Simulation summary

compound	space group	system	theory	remark	result
amorphous ternary oxide containing gallium and zinc in a mole ratio of 5 to 1	-	Ga atom (neighbours O at 1.82, 1.86 and 1.93 Å; nearest metal Ga at 3.13 Å; 1.81 Å from the defect) with the most spin in its sphere at an O vacancy (charge +1; the missing O was bonded to 3 Ga; nearest metals Ga at 1.8 Å, Ga at 2.0 Å, Ga at 2.3 Å, Ga at 3.2 Å and Ga at 3.7 Å)	DFT (r2SCAN)	not checked against measurements; a learned potential made the glass; this method's Ga and In couplings were 30 to 70% too small in two measured radicals; the isotropic part lacks core polarization; this form is never the stable one in HSE06	A_iso(⁶⁹Ga) 2371 MHz; ⁶⁹Ga hyperfine tensor principal component with the smallest absolute value 2300 MHz; intermediate-magnitude principal value of the ⁶⁹Ga hyperfine tensor 2302 MHz; ⁶⁹Ga HFC tensor principal value of greatest magnitude 2513 MHz
aqueous [CoBr(H2O)5]⁺	-	octahedral, quartet	B3LYP-D4/C-PCM with no outer waters	-	oxygen–hydrogen bond length for the most positive hydrogen 0.971 Å; zero point energy EZP 324.0 kJ/mol; CN_Co 6
monoclinic HfO2	P21/c	V migration by the interstitial mechanism, path: the lowest for long-range travel along one line, charge +2	hybrid DFT (HSE06)	a rival form or path lies close; the supercell may bias an open shell's anisotropy; not checked against measurements	∂Em/∂ε_biax in the (001) plane, tensile strain positive -123 meV/%; change in migration barrier per unit tensile strain, uniaxial stress along [100] -114 meV/%
hydrogen-covered silicon (001)-2×1 surface containing nonrebonded SB steps	-	reaction AsH3(g) + H* → AsH2* + H2(g) (exchange with a surface group; the two bonds swap partners) at a surface Si atom at a step's edge, 4.73 nm² cell	ωB97M-V//r²SCAN+rVV10	not checked against measurements	activation barrier relative to the adsorbed state 2.44 eV; ETS relative to separated reactants 2.16 eV; reverse barrier from the adsorbed products 2.47 eV; overall energy barrier including desorption (largest rise from any state to a later one) 2.44 eV
EtOH adsorbed on bare cubic TaN(100), distorted	-	coverage 0.65 per nm², intact	vdW-DF2	the same calculation in r2SCAN+rVV10 missed its lab check; the thin slab distorts; the surface is metastable, as it has a lower form	adsorption energy E_ads (negative = exothermic) -1.04 eV
bare NiSi(010), in the setting Pnma, whose b is the shortest axis	-	C atom (bonded to 2 C and O, and to Ni of the surface) of intact adsorbed acetylacetone (enol), coverage 0.89 per nm²	r²SCAN ΔSCF on r²SCAN+rVV10 geometries	its lab check passed, but had no case like this; the thin slab distorts; the surface is metastable, as it has a lower form	C 1s binding energy (referenced to the Fermi level, calibrated to one measured line) 286.22 eV
an SnS-type monolayer of GeSe	-	at +2% strain along the armchair axis with the other axis held, in a form with the polar displacement turned along the zigzag axis, on the polar form's lattice	DFT (r2SCAN)	not checked against measurements	ΔE vs. the polar structure 818.68 meV per 4-atom cell
amorphous SiO2 with 4.1 OH per nm²	-	Mo(CO)6 adsorbed on a full inhibitor layer of benzotriazole (bound by benzotriazole + OH* → C6H4N3* + H2O; 2.1 per nm²), less one molecule per cell,, 1.45 nm² cell	r²SCAN+rVV10	not checked against measurements; one patch of a glass that a learned potential made; the reference layer relaxed to a lower form; the slab has a lower form	energy of molecular adsorption, with negative values meaning bound -0.58 eV
the aqueous cleavage of the Si-N bond of SiH(NH2)2-NHSiH3 (a cluster model of hydrogen-rich nitride or polysilazane) by H3PO4	-	3 further explicit waters, etchant at 1 mol/L, associative path	B3LYP-D4/C-PCM	this method missed its lab check; probably overstates the barrier, as another protonated group would leave first; ωB97M-V's Si-N barriers are far below those from measured etch rates	G(top) − G(bottom) at 25 °C for the two points that set the ωB97M-V barrier 41.4 kJ/mol
P21/c Hf0.5Zr0.5O2 with 6.25% of the cations replaced by Ge	-	clamped to the polar phase's (001) plane at -1% biaxial strain, in its own lowest orientation, one quasi-random Hf15Zr15Ge2O64 cell	DFT (r2SCAN)	not checked against measurements	smallest of the three pseudocubic lattice parameters 4.978 Å; intermediate axis length of the pseudocubic unit cell 5.249 Å; longest pseudocubic axis 5.320 Å
the gas-phase dissociation Ru(acac)2(CO)2⁺ → Ru(acac)2(CO)⁺ + CO	-	acac: acetylacetonato	ωB97M-V//ωB97X-D3(BJ)	not checked against measurements	ΔE of dissociation at 0 K 1.18 eV
gas-phase reaction Hf(NHtBu)(OMe)3 → Hf(NH2)(OMe)3 + Me2C=CH2	-	-	ωB97M-V//PBE0-D3(BJ)	not checked against measurements	ΔH^‡(298 K), single step 289.7 kJ/mol; ΔG‡ (298 K, 1 bar), one step 289 kJ/mol; ΔG‡ (500 K, 1 bar), one step 288 kJ/mol; ΔG‡ (700 K, 1 bar), one step 287 kJ/mol
InAs (F-43m) with Mg on 3.12% of the In sites (5.6×10²⁰ cm⁻³)	-	periodic array of neutral dopants, at the undoped r2SCAN+rVV10 lattice, no spin-orbit coupling	LAK on r²SCAN geometries	not checked against measurements	doping-induced valence band edge shift (aligned at the host cores) 0.031 eV; Bloch character retained by the valence band edge 99 %; projection of the VBM state onto Mg 0.2 %; energy shift of the bottom of the conduction band on doping, with the cores of the host atoms lined up 0.093 eV; CBM spectral weight 98 %; proportion of the CBM wavefunction residing on Mg 0.4 %
RuI3 adsorbate on RuAl(100), Al-terminated	-	-	rev-vdW-DF2	some starts fell apart, so it may be short-lived	smallest bond length between Ru of the adsorbate and Al of the surface 2.47 Å; shortest Ru-Ru bond length at the adsorbate/surface interface 2.92 Å; smallest bond length between I of the adsorbate and Al of the surface 2.75 Å; longest Ru-I bond length in the adsorbate 2.92 Å
non-crystalline InGaZnO4	-	O atom (bonded to 2 In and 2 Ga; 3.26 Å from the defect) at interstitial H (charge -1; as a hydroxyl; nearest metals Ga at 2.3 Å, In at 2.8 Å, In at 2.9 Å, In at 3.2 Å and In at 3.3 Å)	LAK on r²SCAN geometries	such values missed their lab check; a learned potential made the glass; it may ionize in a larger cell; metals trap two of the electrons, and in HSE06 such forms are almost never as stable as charge +1	¹⁷O quadrupolar coupling constant C_Q 2.23 MHz
a-In-Ga-Zn-O (In:Ga:Zn = 2:1:1) containing an O_i defect	-	at a site where it rests at charge 0 as a peroxide ion, with O bonded to In at 2.19 Å, In at 2.19 Å, and O bonded to Zn at 1.94 Å, Zn at 2.04 Å, Fermi level at the conduction band minimum, against ½O2	DFT (r2SCAN)	a learned potential made the glass; not checked against measurements, and a related check on crystals missed; a single hole may be bound too weakly; one site in one model	defect formation energy, q = -1 -0.05 eV
Ta(CH3)2 adsorbate on TaSi2(10-12), Si-terminated	-	-	optB88-vdW//rev-vdW-DF2	the same calculation in rev-vdW-DF2 missed its lab check	energy of formation from Ta(s), CH4(g) and H2(g) 1.03 eV
bare W(110) surface	-	reaction [C5H7O2]* + MoCp2H2 → H* + [C5H7O2]MoH(C5H5)2* (MoCp2H2 = bis(cyclopentadienyl)dihydridomolybdenum) at a full inhibitor layer of acetylacetone (enol) (bound by Hacac → C5H7O2* + ½ H2; 2.7 per nm²), 1.48 nm² cell	optB88-vdW//r²SCAN+rVV10	not checked against measurements; from a constrained structure, not a true saddle	ETS relative to the separated reactants 4.88 eV; activation energy from the adsorbed state 5.56 eV
isolated neutral Zr–Bi atom pair	-	lowest electronic state found, classical scattering by the repulsive part of the potential, by centre-of-mass energy	scalar-relativistic PBE0	not checked against measurements	momentum-transfer cross section at 100 eV 5.90 Å²; momentum-transfer cross section at 300 eV 3.72 Å²; momentum-transfer cross section at 1000 eV 2.10 Å²; momentum-transfer cross section at 3000 eV 1.16 Å²
BeO	P63mc	I1 stacking fault on (0001)	LDA on r²SCAN geometries	-	electron potential-energy step across the fault, towards the cation face -0.134 eV
Ge_Ga point defect in suspended monolayer GaS	-	-	hybrid DFT (HSE06)	not checked against measurements	formation energy when neutral (from diamond-structure Ge and solid Ga) 2.26 eV
Ga_Se point defect in suspended monolayer GaSe	-	-	hybrid DFT (HSE06)	such sites, shapes and spins missed their lab check	total spin moment, charge state +2 1 Bohr magnetons; total spin moment, charge state +1 2 Bohr magnetons; total spin moment, charge state 0 1 Bohr magnetons; total spin moment, charge state -1 0.0 Bohr magnetons
(21-30)-plane 180° domain wall of wz-AlN	-	an IDB* with a kink every 2½ cells, whose step moves those kinks, at +4% biaxial strain across the polar axis	r²SCAN+rVV10	this method missed its lab check	normal expansion at the domain wall, δ⊥ 4 pm
amorphous Si3N4 with 4.3 NH2 and 4.3 NH per nm²	-	bis(cyclopentadienyl)dimethylhafnium adsorbed on a full inhibitor layer of butanal (bound by butanal → C4H8O*; 0.9 per nm²), 1.16 nm² cell	transition-state theory on optB88-vdW//r²SCAN+rVV10	not checked against measurements; one patch of a glass that a learned potential made; the slab has a lower form; with estimated vibrations	Arrhenius activation energy for molecular desorption (250 °C) 0.98 eV; log10[k_des,mol (s⁻¹)] at 150 °C 6.1; log10[k_des,mol (s⁻¹)] at 250 °C 8.3; log10[k_des,mol (s⁻¹)] at 350 °C 9.8